Computed values

| Crystal | Space group | System | Method | Remark | Result |
|---|---|---|---|---|---|
| process SiCl<sub>2</sub>(SH)(g) + e⁻ → SiCl(SH)(g) + Cl⁺(g) + 2e⁻ | - | - | r2SCAN-D4//ωB97X-D3(BJ) | not checked against measurements | thermochemical threshold at 0 K 16.12 eV |
| CH<sub>2</sub>CH* ⟶ C<sub>2</sub>H<sub>2</sub>* + H* at the Si-terminated (011) facet of IrSi (lattice constants b < a < c) | - | - | r2SCAN+rVV10//rev-vdW-DF2 | the same calculation in rev-vdW-DF2 missed its lab check | activation energy (E<sub>a</sub>) relative to the adsorbed reactant state 1.01 eV |
| AlN(0001) with 3/4 ML NH<sub>2</sub> and 1/4 ML NH<sub>3</sub> on the top-layer Al atoms | - | reaction N-H* + Mo(NtBu)2(NMe2)2 → N-Mo(NtBu)(NHtBu)(NMe2)2* (Mo(NtBu)2(NMe2)2 = bis(tert-butylimido)bis(dimethylamido)molybdenum), 10 Pa gas pressure, 1.00 nm² cell | transition-state theory on optB88-vdW//r2SCAN+rVV10 | r2SCAN+rVV10 missed its lab check on sticking probabilities; a lower path may exist; crowded by its periodic images; the polar slab has an unscreened field; the saddle may be that of another motion; with estimated vibrations | log10 of the forward rate constant from the adsorbed state (s⁻¹) at 250 °C -10.3 |
| gaseous CuCl2 | - | - | PBE0-D3(BJ) | - | total dipole moment 0.00 D; HOMO eigenvalue -8.86 eV; calculated ΔE<sub>HOMO</sub>-LUMO 2.87 eV; zero-point vibrational energy 6.3 kJ/mol; S⦵(298 K) 282 J/(mol K); ω of the strongest IR band (harmonic) 513 cm^-1 |
| CH<sub>3</sub>CH<sub>2</sub>OH adsorbed on ethylbenzene-precovered Ru(0001) (1.3 PhEt/nm²) | - | 1.59 nm² cell, PhEt: ethylbenzene | RPBE//rev-vdW-DF2 | the same calculation in rev-vdW-DF2 missed its lab check on clean surfaces; the clean surface's cell may differ in width | weakening of adsorption relative to the clean surface (positive if weaker) 0.19 eV |
| InN | P6<sub>3</sub>mc | substitutional Si solute on the N site at the (0001) deformation fault (I2), q = -1 | HSE06 on r2SCAN geometries | not checked against measurements | dopant segregation energy at the site closest to the fault plane, taken from the side of the polar fault with the lower dopant energy, negative values meaning segregation is favored -0.102 eV |
| the reaction SiClI* → SiI* + Cl* on Si-terminated PtSi(011) (axes b < a < c) | - | - | RPBE//rev-vdW-DF2 | not checked against measurements | energy of reaction with all species adsorbed separately -0.59 eV |
| CH3Cl adsorbed on Si-terminated ZrSi2(021) (axes c < a < b) | - | - | r2SCAN+rVV10//rev-vdW-DF2 | the same calculation in rev-vdW-DF2 missed its lab check on binding energies | G<sub>ads</sub> (harmonic), 10 Pa, 200 °C 0.64 eV; G<sub>ads</sub> (harmonic), 10 Pa, 300 °C 0.85 eV; G<sub>ads</sub> (harmonic), 10 Pa, 400 °C 1.07 eV |
| interstitial oxygen in amorphous indium gallium zinc oxide (In:Ga:Zn = 1:2:1) | - | mean across sites | HSE06 (relaxed in HSE06) | a learned potential made the glass; not checked against measurements, and a related check on crystals missed | (-/0) level's depth below the conduction band minimum 0.68 eV; (2-/-) level's depth below the conduction band minimum 1.65 eV; (2-/0) level relative to the valence band maximum 1.63 eV; (-/0) level relative to the valence band maximum 2.12 eV; (2-/-) level relative to the valence band maximum 1.14 eV |
| Si<sub>30</sub>C<sub>10</sub>O<sub>55</sub>H<sub>30</sub> model of organosilicate glass (SiCOH) with a methyl-to-silicon ratio of 1:3 | - | reaction Si-CH3 + NH3 → Si-NH2 + CH4 of one molecule with one Si-CH3 bond, single site chosen for a low-energy transition state: bond length 1.84 Å, Si under attack with 3 O and 1 C neighbors, departing C with 3 H and 1 Si neighbors and angles to the bond of 107°, 113° and 114° | PBE0-D3(BJ) on r2SCAN+rVV10 geometries | the same calculation in r2SCAN+rVV10 missed its lab check on reaction energies; the glass is a bond-switching model | overall reaction energy from the separated molecule and glass to the reacted glass and gaseous by-product (negative if exothermic) -0.70 eV |
| gaseous [GaI3]2 | - | name: gallium triiodide dimer | binary-encounter-Bethe (BEB) theory on Hartree-Fock orbitals with an ωB97M-V threshold | not checked against measurements | σ<sub>max</sub> (total electron-impact ionization) 34.2 Å²; electron energy at which the ionization cross section peaks 57 eV |
| neutral Pd atom interacting with a neutral Sn atom in vacuum | - | lowest state found, impact parameter b = 0, vs. E<sub>cm</sub> | scalar-relativistic r2SCAN | not checked against measurements | distance of closest approach r<sub>0</sub> at E = 1000 eV 0.712 Å; distance of closest approach r<sub>0</sub> at E = 3000 eV 0.515 Å |
| gaseous SiF2(OSiH3) | - | name: difluoro(siloxo)silicon | ωB97M-V//ωB97X-D3(BJ) | - | Si 3s character of the excess-electron orbital in the relaxed anion 40 %; Si 3p character of the excess-electron orbital in the relaxed anion 38 %; F 2p character of the excess-electron orbital in the relaxed anion 13 %; O 2p character of the excess-electron orbital in the relaxed anion 4 %; root-mean-square radius of the excess electron's orbital at the optimized anion geometry 1.6 Å |
| OH-terminated amorphous TiO<sub>2</sub> (4.1 OH nm⁻²) | - | bis(acetylacetonato)dioxomolybdenum adsorbed, supercell area of 1.46 nm² | r2SCAN+rVV10 | a lower, reacted state exists; one patch of a glass that a learned potential made | closest approach of the molecule's O to any surface Ti atom 2.19 Å; closest approach of the molecule's O to any surface H atom 1.89 Å; net molecular charge in the adsorbed state (Bader partitioning) 0.07 e |
| α-quartz SiO<sub>2</sub> | P3<sub>2</sub>21 | C<sub>O</sub>, net magnetization 1 μB (q = +1), 2 μB (q = 0), metastable geometry for q = +1 | r2SCAN + one-dimensional multiphonon theory with HSE06 coupling | one charge is never the lowest (negative U); from an extrapolated curve; such values missed their lab check badly, and real capture can be far faster | σ<sub>p</sub> (direct multiphonon, 300 K, q = 0) 1.8e-16 cm² |
| P21/c monoclinic phase of HfO<sub>2</sub> with Ti dopants occupying 12.5% of cation sites | - | Hf<sub>28</sub>Ti<sub>4</sub>O<sub>64</sub> SQS supercell, one configuration, matched to the polar phase's (111) plane at 0% biaxial strain, own lowest-energy orientation | HSE06 on r2SCAN+rVV10 geometries | not checked against measurements; the monoclinic phase is strongly distorted | calculated energy band gap (counting any defect levels) 4.80 eV |